PET-OMAD-S (machine-learned potential) gives SnGeSe4 [I-4] a formation energy of -0.25 eV/atom.

DFT-r2SCAN predicts that CuIr [P6̄m2, no. 187] has a formation energy of 0.13 eV/atom.

DFT (LDA) predicts that Li₂NaP [Fm3̄m, no. 225] has a formation energy of -0.61 eV/atom.

DFT-PBE predicts that ordered In₀.₂₅Sc₀.₂₅Al₀.₅N [R3̄m, no. 166] (remark: doubtful: it includes the strain energy of another functional's geometry) has a formation energy of -0.90 eV/atom.

DFT-r2SCAN predicts that RhRu₃ [Pm3̄m, no. 221] has a formation energy of 0.08 eV/atom.

WC predicts that ordered AlAs₀.₂₅P₀.₇₅ [P4̄3m, no. 215] (remark: doubtful: it includes the strain energy of another functional's geometry) has a formation energy of -0.56 eV/atom.

DFT-PBE predicts that half-Heusler PtHfGe (remark: doubtful: it includes the strain energy of another functional's geometry) has a formation energy of -0.98 eV/atom.

DFT-r2SCAN predicts that CdSnS2 [P-6m2] has a formation energy of -0.46 eV/atom.